formula	case	theory	remark	result
Li on W's site in amorphous W50Si20N30	mean over sites	PBEsol on r2SCAN geometries	not checked against measurements; a learned potential made the glass; only 2 sites gave a value; sites were chosen for an easy hop of the host's atom	solute–vacancy binding energy for an adjacent W vacancy (positive = attraction) 0.19 eV
substitutional indium on an tungsten site in a-W2C	avg. over sites	DFT-r2SCAN	not checked against measurements; a learned potential made the glass; only 1 site gave a value; sites were chosen for an easy hop of the host's atom	solute–vacancy binding energy for an adjacent W vacancy (positive = attraction) -0.43 eV; jump barrier into an adjacent tungsten vacancy 0.72 eV; difference in vacancy-mediated diffusion activation energy from W self-diffusion, taken as barrier difference less vacancy binding energy 0.12 eV
substitutional palladium on an tungsten site in a-Ru46W28N26	avg. over sites	DFT-r2SCAN	not checked against measurements; a learned potential made the glass; only 2 sites gave a value; sites were chosen for an easy hop of the host's atom	solute–vacancy binding energy for an adjacent W vacancy (positive = attraction) -0.11 eV
substitutional hafnium on an tungsten site in a-Ru46W28N26	avg. over sites	PBEsol on r2SCAN geometries	not checked against measurements; a learned potential made the glass; only 2 sites gave a value; sites were chosen for an easy hop of the host's atom	solute–vacancy binding energy for an adjacent W vacancy (positive = attraction) -0.18 eV; jump barrier into an adjacent tungsten vacancy 0.81 eV; difference in vacancy-mediated diffusion activation energy from W self-diffusion, taken as barrier difference less vacancy binding energy -0.30 eV